Simulation summary

Calculations on neutral antisite selenium on the sulfur sublattice (site 2 of 6) in Mo3VS6Se2 in No. 6 (supercell size: 24 atoms, reference: pure elements) with HSE06+D3(BJ) (remark: doubtful: it includes the strain energy of another functional's geometry) yield a formation energy of 0.4 eV.